| Formula | Space group | System | Theory | Remark | Result |
|---|---|---|---|---|---|
| fergusonite yttrium niobate | - | Ga_{Nb} center, 1 in 4 | DFT (LDA) | - | total spin moment per cell 2 μB; largest atomic spin magnetic moment 0.363 μB |
| MgZn3S2Se2 | P3m1 | Ag_{Zn} center (site 4 of 6), 1 in 18 | DFT-r2SCAN | doubtful: the moment doesn't fit the electron count, so bands are partly filled on this k-mesh | total spin moment per cell 0.509 μB; largest atomic spin magnetic moment 0.075 μB |
| Ti2Sn3S6Se4 | P3m1 | neutral Va_{S} center (site 2 of 6), 45-atom cell | HSE06+D3(BJ) | doubtful | total spin moment per cell 2 μB |
| chalcopyrite-type CuPN2 | - | Ni_{Cu} center, 1 in 16 | DFT-PBEsol | - | total spin moment per cell 1 μB; largest atomic spin magnetic moment 0.782 μB |
| monoclinic AgCNS | - | Bi_{S} center, 1 in 8 | DFT-r2SCAN | - | total spin moment per cell 1 μB; largest atomic spin magnetic moment 0.134 μB |
| ZnAl2SeTe3 | P1 | neutral Va_{Zn} center, 35-atom cell | DFT-r2SCAN | doubtful | total spin moment per cell 0.000 μB |
| sodium chromium selenide NaCrSe2 | P-3m1 | neutral Va_{Se} center, 36-atom cell | DFT-HSE06 | - | total spin moment per cell 29 μB; largest atomic spin magnetic moment 3.560 μB |
| BaGa2SiSe6 | P1 | neutral Va_{Ga} center (site 2 of 2), 30-atom cell | DFT-r2SCAN | - | total spin moment per cell 1 μB; largest atomic spin magnetic moment 0.369 μB |
| gallium(III) phosphide (GaP) | - | Cu_{Ga} center, 1 in 27 | MS0 | doubtful: the moment doesn't fit the electron count, so bands are partly filled on this k-mesh | total spin moment per cell 1.25 μB; largest atomic spin magnetic moment 0.267 μB |
| B4PAs2Sb | Pmm2 | neutral P vacancy, 32-atom cell | DFT-PBEsol | doubtful | total spin moment per cell 0.452 μB; largest atomic spin magnetic moment 0.074 μB |
| rhombohedral LaGaO3 | R-3c | Ru substituting for Ga, 1 in 8 | r2SCAN+D3(BJ) | - | total spin moment per cell 1 μB; largest atomic spin magnetic moment 0.666 μB |
| zinc indium sulfide Zn2In2S5 | R3m | Ga_{Zn} center (site 1 of 2), 1 in 8 | DFT (LDA) | doubtful | total spin moment per cell 0.329 μB; largest atomic spin magnetic moment 0.092 μB |
| hafnium tin selenide HfSn2Se6 | P-3m1 | neutral Va_{Se} center (site 1 of 3), 36-atom cell | rVV10 | doubtful: the moment doesn't fit the electron count, so bands are partly filled on this k-mesh | total spin moment per cell 0.595 μB; largest atomic spin magnetic moment 0.067 μB |
| AgNCO | P2_1/m | Cl_{O} center, 1 in 8 | DFT (LDA) | doubtful: the moment doesn't fit the electron count, so bands are partly filled on this k-mesh | total spin moment per cell 0.782 μB; largest atomic spin magnetic moment 0.164 μB |
| cubic pyrochlore calcium pyroniobate | - | Y_{Ca} center, 1 in 8 | GAM | doubtful: the moment doesn't fit the electron count, so bands are partly filled on this k-mesh | total spin moment per cell 0.776 μB; largest atomic spin magnetic moment 0.268 μB |
| nickel tantalate (NiTa2O6) | P4_2/mnm | Au_{Ta} center, 1 in 8 | GAM | - | total spin moment per cell 8 μB; largest atomic spin magnetic moment 1.550 μB |
| Cs3H2Br | P-3m1 | Ba_{Cs} center (next to 6 H), 1 in 12 | DFT-r2SCAN | doubtful | total spin moment per cell 0.222 μB; largest atomic spin magnetic moment 0.004 μB |
| yttrium lithium fluoride (LiYF4) | I4_1/a | neutral Li_{Y} center, 24-atom cell | PBEsol0 | - | total spin moment per cell 2 μB; largest atomic spin magnetic moment 0.545 μB |
| lithium iron oxide LiFeO3 | R-3 | neutral Li_{Fe} center, 40-atom cell | DFT-PBEsol | doubtful: the moment doesn't fit the electron count, so bands are partly filled on this k-mesh | total spin moment per cell 2.476 μB; largest atomic spin magnetic moment 2.006 μB |
| Mg2Pt9Ni intermetallic | P4/mmm | neutral Pt_{Mg} center, 48-atom cell | DFT-r2SCAN | doubtful | total spin moment per cell 4.688 μB |
| BaSiP2O8 | C2/m | Br_{O} center (4-fold site), 1 in 24 | vdW-DF-cx | - | total spin moment per cell 1 μB; largest atomic spin magnetic moment 0.426 μB |
| In2SnTeO8 | Cmmm | Al_{Sn} center, 1 in 4 | r2SCAN+rVV10 | - | total spin moment per cell 0.972 μB; largest atomic spin magnetic moment 0.214 μB |
| barium thallium niobium oxide Ba2TlNbO6 | R-3 | Rb_{Ba} center, 1 in 8 | DFT-HSE06 | doubtful | total spin moment per cell 1 μB |
| francium platinum hydride Fr2PtH4 | I4/mmm | neutral Va_{H} center, 28-atom cell | DFT-PBEsol | - | total spin moment per cell 1 μB; largest atomic spin magnetic moment 0.108 μB |